gas-phase oxygen transfer Rh(hfac)(CO)2 + N2O → RhO(hfac)(CO)2 + N2, hfac: hexafluoroacetylacetonate
functional: ωB97X-D3(BJ)
remark: a species has a lower, rearranged form
Rh-O distance (new bond in the first product): 1.77 Å
Rh-O Mayer bond order (new bond in the first product): 1.47
Hirshfeld charge on the Rh in the first product: 0.41 e

reaction of RhH(CO)4 with CH3CH2OH to form Rh(CH3CH2O)(CO)4 and H2 in the gas phase
functional: ωB97X-D3(BJ)
Rh-O distance (new bond in the first product): 2.01 Å
Rh-O Mayer bond order (new bond in the first product): 0.78
Hirshfeld charge on the Rh in the first product: 0.27 e
H-H distance (new bond in the second product): 0.76 Å
H-H Mayer bond order (new bond in the second product): 1.00